Computed values

formula & space group & case & functional & remark & solution energy of W relative to bulk W [eV] \\
\hline
trimolybdenum silicide (Mo$_3$Si) & Pm-3n, #223 & W at an interstitial site & r2SCAN & not checked against measurements; it pushes an atom of Si off its site & 7.85 \\